DFT results

- HfNb2Sn (P21/m): PET-OMAD-S (machine-learned potential) (remark: doubtful) lowest optical phonon at the zone centre (negative if imaginary) 47.82 cm⁻¹
- HfP2S6 (#43), substitutional tellurium impurity at the phosphorus site, site fraction 1/8: DFT-r2SCAN net spin moment of the cell 1 μB, largest spin moment on one atom 0.183 μB
- Ti3RhZn2 (P4mm), (110) surface, 8.8 Å film: SevenNet-0 (machine-learned potential) surface energy 1.37 J/m2
- Ag5Cu3 (#107): MACE-MPA-0 (machine-learned potential) shear modulus (Hill average) 29.65 GPa, Young's modulus (Hill average) 80.53 GPa, elastic constant C11 118.8 GPa, elastic constant C12 77.12 GPa, elastic constant C13 86.78 GPa, elastic constant C33 110.4 GPa
- Ni5Cu2Au2 (#71): BEEF-vdW (remark: doubtful: it includes the strain energy of another functional's geometry) energy of formation 0.11 eV/atom
- Ga6N2P3As (P3m1), Te substituting for As, 1 in 4: r2SCAN+rVV10 (remark: doubtful: the moment doesn't fit the electron count, so bands are partly filled on this k-mesh) net spin moment of the cell 0.556 μB, largest spin moment on one atom 0.036 μB
- Sc4Ni5Zn (P4/mmm), (110) surface, 6.6 Å film: DFT-HSE06 work function 3.79 eV
- SrLa2P (#8), neutral phosphorus-site vacancy, simulation box of 36 atoms: DFT-HSE06 density of states within about 0.4 eV of the Fermi level 1.069 states/eV per atom
- Pt2Se3 (#12), neutral selenium interstitial, simulation box of 30 atoms: r2SCAN+D3(BJ) density of states within about 0.4 eV of the Fermi level 0.261 states/eV per atom
- Ge8SnSi (Cm): DFT-r2SCAN hole mass (harmonic mean over directions) 0.048 m_e, energy of mixing from Ge4Si and Ge4Sn in the C2/m structure 11.04 meV/atom
- Ag6NiRh2Au3 (#65): DFT-r2SCAN energy of formation 0.14 eV/atom
- ScTi3 (P63/mmc): PBEsol+DMFT largest lasting moment of a d shell in the paramagnet 0.171 μB, largest instantaneous moment of a d shell 1.690 μB